Compound & Space group & Functional & PBEsol volume at 300 K including vibrational effects [Å³ per atom] \\
\hline
chromium gallium carbide MAX phase & - & PBEsol, at 300 K with vibrations & 10.88 \\
Sc2Al & P63/mmc & PBEsol, at 300 K with vibrations & 20.90 \\